First-principles data

According to HLE17, N substituting for O (N_{O}) (site 3 of 4) in Cu1 In1 O8 W2 (space group P2) (1 in 16) has a total magnetic moment per cell of 1 Bohr magnetons and a largest local spin magnetic moment μ_spin of 0.402 Bohr magnetons.
According to optB86b-vdW+U, N substituting for O (N_{O}) (site 4 of 7) in Mg4 O7 Zn3 (space group Imm2) (14.3% N) (remark: doubtful) has a total magnetic moment per cell of 0.440 Bohr magnetons and a largest local spin magnetic moment μ_spin of 0.161 Bohr magnetons.
At the SCAN+rVV10 level, O substituting for C (O_{C}) (site 3 of 8) in 24R-SiC (3.12% O) shows a total magnetic moment per cell of 0.000 Bohr magnetons and a largest local spin magnetic moment μ_spin of 0.000 Bohr magnetons.
At the r²SCAN level, Ga substituting for Cd (Ga_{Cd}) (site 1 of 2) in ordered Mg0.25Cd0.75Te (space group Pmm2) (1 in 12) (remark: doubtful: the moment doesn't fit the electron count, so bands are partly filled on this k-mesh) shows a total magnetic moment per cell of 0.750 Bohr magnetons and a largest local spin magnetic moment μ_spin of 0.184 Bohr magnetons.